DFT results

Calculations on SrCaZnSbP (space group Cmc21) with r²SCAN+rVV10 yield a phonon free energy at 50 K of 27 meV per atom, a phonon free energy at 100 K of 22 meV per atom, a phonon free energy at 200 K of 0.0 meV per atom, a phonon free energy at 298 K of -34 meV per atom, a phonon free energy at 600 K of -179 meV per atom and a phonon free energy at 1000 K of -431 meV per atom. With HSE06 with spin–orbit coupling, we obtain for positive charge carriers (holes) in Sr4Al6MoO16 (space group I-4m2) a Seebeck coefficient (1e+18 cm⁻³ doping, 900 K) of 708 μV K⁻¹, a Seebeck coefficient (1e+19 cm⁻³ doping, 900 K) of 510 μV K⁻¹, a Seebeck coefficient (1e+20 cm⁻³ doping, 900 K) of 313 μV K⁻¹ and a Seebeck coefficient (1e+21 cm⁻³ doping, 900 K) of 127 μV K⁻¹.